Computed values

Calculations on a Zn atom (with a share of the trapped electrons; neighbours O at 1.90, 1.99 and 2.29 Å; nearest metal Zn at 2.40 Å; 1.69 Å from the defect) at an O vacancy (charge 0; the missing O was bonded to 1 Ga and 3 Zn; nearest metals Zn at 1.7 Å, Zn at 1.8 Å, Zn at 1.9 Å, Ga at 3.0 Å and Zn at 3.2 Å) in amorphous gallium-zinc oxide (1:2 Ga:Zn) with HSE06 on r²SCAN geometries (remark: such values missed their lab check; a learned potential made the glass; includes a lasting rearrangement of the glass) yield a C_Q(⁶⁷Zn) of 31.3 MHz and an electric-field-gradient (EFG) asymmetry η of 0.54.
Calculations on a suspended (110)-oriented film, 1.87 nm in thickness, of TaN in Fm-3m, no. 225 (number of atomic layers: 12, T: 300 K, transport axis: [001]) with PBEsol on rescaled r²SCAN geometries (remark: not checked against measurements) yield a conductance per unit width in the ballistic limit (Fermi energy shifted by -0.2 eV) of 17.1 G₀/nm, a conductance per unit width in the ballistic limit (Fermi energy shifted by -0.1 eV) of 15.9 G₀/nm, a conductance per unit width in the ballistic limit (Fermi energy shifted by +0.1 eV) of 15.2 G₀/nm and a conductance per unit width in the ballistic limit (Fermi energy shifted by +0.2 eV) of 14.3 G₀/nm.
With rev-vdW-DF2, we obtain for AlH(CH₃)₂* on Al/Rh-terminated RhAl(110) precovered with 3.0 PF₃/nm² (surface cell area 1.01 nm²) a Bader charge on the adsorbate (net) of 0.36 e, an adsorbate-induced work function change of -0.03 eV and an upper end of the adsorbate's harmonic vibrational spectrum of 3018 1/cm.
With HSE, we obtain for Fe on Ga's site next to S on O's site in β-Ga2O3 in C2/m (in its lowest form at each charge) (remark: the supercell may bias an open shell's anisotropy; not checked against measurements) a lowest principal value of the elastic dipole tensor for q = -1, EF = E_VBM (positive = expansive) of 13.9 eV, an elastic dipole P_mid (intermediate eigenvalue, positive for outward expansion of the crystal), charge -1, EF = VBM of 17.5 eV and a largest principal value of the elastic dipole tensor in charge state -1 with the Fermi level at the VBM (positive for lattice expansion) of 22.6 eV.
With r²SCAN+rVV10, we obtain for the band of the skeletal bend at C bonded to three C and Hf (mixed with the skeletal bend at CH bonded to two C and Hf; the higher in wavenumber of 2 such; 2 modes per cell) at the reacting site after the step Si-H* + Hf(MeCp)2Me(OMe) → Si-Hf(MeCp)2(OMe)* + CH4 on H–Si(100)(2×1) with one Si–H bond per dimer atom (cell area 1.2 nm²) (remark: the product may have lower forms) a portion of the band attributable to the stated motion of 52 %.
Calculations on the N–vacancy complex (N_S–V_S) in 2H-WS₂ in P6₃/mmc, no. 194 (2H polytype, at the measured lattice, charge -1, C1 symmetry, local vibrational mode: the 3rd highest of 4) with r²SCAN yield a harmonic wavenumber shift Δν for ¹⁵N-for-¹⁴N substitution at the defect's nitrogen atom of -17.5 1/cm.
Calculations on an O atom (bonded to 1 In and 2 Ga at 1.85 to 2.10 Å) in amorphous In-Ga-Zn oxide (In:Ga:Zn = 2:3:1) (defect-free, quenched sample 7) with LAK on r²SCAN geometries (remark: such values missed their lab check; a learned potential made the glass) yield a C_Q(¹⁷O) of 4.25 MHz.
Calculations on a Ga atom (bonded to 2 O at 1.95 Å and 1 Sb at 2.61 Å; 0.4 Å into the GaSb from the interface) in a stack of Al₂O₃ on the Ga-terminated (001) face of GaSb with HSE (remark: one small model of the interface) yield a ground-state IAO charge of Ga of 0.60 e.
With HSE06 on r²SCAN geometries, we obtain for Be_Ga at an a-type edge threading dislocation in GaN in P6₃mc, no. 186 (Burgers vector 1/3⟨11-20⟩, line along [0001], glide plane (1-100), core structure: 5/7 ring, one defect per 10.4 Å of line) (remark: not checked against measurements) a lowest-formation-energy charge state in the dislocation core, EF − EV = 51% of Eg of 1 e, an equilibrium charge state q in the bulk for EF = E_VBM + 51% of Eg of -1 e, a (+1/-1) transition level above the bulk valence band maximum for the defect at the dislocation core of 2.13 eV and a 0/-1 charge-state transition energy in the bulk crystal, away from the dislocation, referenced to the bulk valence band edge of 0.39 eV.
With PBEsol on r²SCAN geometries, we obtain for Mo-site Re in amorphous MoN (mean of the per-site values) (remark: not checked against measurements; a learned potential made the glass; sites were chosen for an easy hop of the host's atom) a migration barrier into a neighboring Mo vacancy of 1.37 eV.
Calculations on an O atom (bonded to 1 In and 2 Ga; 2.82 Å from the defect) at an O vacancy holding one H (charge +1; as H on metal; the missing O was bonded to 2 In and 1 Ga; nearest metals Ga at 1.7 Å, In at 2.1 Å, In at 2.3 Å, Ga at 3.4 Å and Ga at 3.5 Å) in amorphous indium-gallium oxide (1:2 In:Ga) with LAK on r²SCAN geometries (remark: such values missed their lab check; a learned potential made the glass) yield a C_Q(¹⁷O) of 4.92 MHz.
Calculations on a B substitutional on N in ScAl₇N₈ in Cm, no. 8 (ordered alloy, Wyckoff position 2a, coordinated by 4 Al at an average distance of 1.94 Å) with HSE (remark: an unsure finite-size correction; a charge may not be stable; the host's gap may be too narrow) yield a (+6/+5) thermodynamic transition level above the valence band edge of 0.87 eV and a (+6/+5) thermodynamic transition level below the conduction band edge of 4.48 eV.
Calculations on zinc blende AlN with As on 2.08% of the anion sites (Al₄₈N₄₇As supercell, cell shape and volume relaxed to zero stress) with HSE06 on r²SCAN+rVV10 geometries (remark: not checked against measurements) yield an energy above the wurtzite phase of 48.9 meV per formula unit.
Calculations on the reaction Si-CH3 + CH3OH → Si-OCH3 + CH4 of one molecule with one Si-CH3 bond in organosilicate glass (SiCOH) with one methyl group to each Si (modelled as Si22C22O33H66) (at one 1.85 Å bond picked for a low product, with the attacked Si bonded to 3 O and 1 C, and the leaving C to 3 H and 1 Si at angles of 111°, 111° and 112° to the bond) with r²SCAN on r²SCAN+rVV10 geometries (remark: barely checked against measurements; the glass is a bond-switching model; probably about 0.2 eV too low, to judge by coupled cluster on molecules) yield an energy of the activated complex relative to the free gas and the bare glass of 1.94 eV and a reaction barrier measured from the molecule's most stable state beside the bond of 1.65 eV.
Calculations on a Zr atom (bonded to 5 O at 2.08 to 2.18 Å, 1 F at 2.24 Å and 1 N at 2.73 Å; bonded to the added F; 2.7 Å into the amorphous ZrO2 from the electrode's outer plane) at F on O's site (1.9 Å into the amorphous ZrO2 from the electrode's outer plane) in a stack of amorphous ZrO2 between TiN(001) electrodes with 5.2 more O per nm² with r²SCAN ΔSCF (remark: atoms' shifts narrowly missed their lab check; one small model of the interface; a final state screened by an electron from the metal, up to 1 eV under the poorly screened one; the shift's zero is unsure by a few tenths of an eV) yield a ΔEB(Zr 3d) relative to the mean EB 3 to 5.5 Å from the metal in amorphous ZrO₂ without the defect of 0.32 eV.
With r²SCAN on r²SCAN+rVV10 geometries, we obtain for an O atom (bonded to H and C, and to Al of the surface; donating an H bond to F) of intact adsorbed EtOH on AlN(0001), with three F for every four top Al atoms (coverage 1.00 per nm²) (remark: the slab has an unscreened polarization field; a bond of the surface opens) a Bader charge on O in the ground state of -1.35 e, a Q_Bader of O (final state, incl. core-hole charge) of -0.85 e and an adsorbate's uptake of Bader electrons in response to core ionisation (overstates the charge transfer) of 0.15.